hybrid DFT (HSE06) gives Ge1 O4 Ti1 [Cmmm, no. 65] a computed widest gap near the Fermi level of 2.751 eV and a computed gap between filled and empty levels of 2.751 eV.
DFT-PBEsol predicts that a neutral tantalum vacancy in Ba1 Li2 O7 Ta2 [I4/mmm, no. 139] (24-atom simulation cell, with respect to the elemental phases) has a formation energy of 17.84 eV.
SevenNet-l3i5+D3(BJ) (machine-learned potential) predicts that Ca2 O6 Sn1 Ti1 [I4/m, no. 87] (remark: doubtful: the cell and its end members may not have kept one structure) has an energy of mixing from CaTiO3 and CaSnO3 in the I4/mcm structure of 3.070 meV/atom.
SevenNet-0 (machine-learned potential) gives Bi1 S2 [C2/m, no. 12] a volume of 24.8 Å³ per atom.
DFT (r2SCAN) predicts that As1 Ni1 P1 [Pca2_1, no. 29] has a density of states within about 0.4 eV of the Fermi level of 0.177 states/eV per atom.
DFT-PBEsol predicts that N3 P1 W2 [Cm, no. 8] (remark: doubtful) has a static dielectric constant of 17.4.
HSE06@PBE gives the (11-20) surface of Ge1 Si1 [R-3m, no. 166] (slab thickness 3.9 Å, H-passivated) an ionization potential of 5.39 eV.
rev-vdW-DF2 gives the (10-10) surface of Ti [P6/mmm, no. 191] (14.5 Å thick film) (remark: doubtful: it includes the strain energy of another functional's geometry) a surface energy of 2.56 J/m². In experiments on Ti (P63/mmc), the mean surface energy is 1.7 J/m².
DFT (r2SCAN) gives the (111) surface of Li3As [Pm-3m] (4.5 Å film) (remark: doubtful: it includes the strain energy of another functional's geometry) a surface energy of 0.36 J/m².
PBE+D3(BJ) predicts that substitutional indium on the germanium site (next to 6 Se) in Ge1 S1 Se1 [P-3m1, no. 164] (with 4.17% indium) has a density of states within about 0.4 eV of the Fermi level of 0.237 states/eV per atom.
PBE+D3(BJ) predicts that substitutional niobium on the tantalum site in Mo1 Se3 Ta1 Te1 [P3m1, no. 156] (substituted fraction x = 1/4) has a lattice constant a of 3.410 Å, a lattice constant c of 12.81 Å, a mean distance from the doped site to its 6 nearest neighbours of 2.595 Å and a change in volume per atom of -0.119 %.
PBE0@PBE predicts that the (0001) surface of α-quartz GeO2 (9.5 Å thick film) has an electron affinity of 4.62 eV.